Simulation summary

When Sc in hcp Ru at the symmetric tilt grain boundary with boundary plane (101̄1) and rotation axis [12̄10] (lowest-energy site, one solute atom per 0.66 nm²) is calculated with r2SCAN, the closest Sc-Ru separation at the solute atom is 2.66 Å, the net atomic charge of the Sc solute (Bader) is 1.52 e and the Voronoi cell volume of the Sc solute is 15.0 Å³.